Computed values

S4SnZn2 (I-42m)
functional: M06-SX
volume: 22.3 Å³/atom

Ca2Ga2S5 (P-3m1)
functional: BEEF-vdW
lowest optical phonon at the zone centre (negative if imaginary): 35.05 cm⁻¹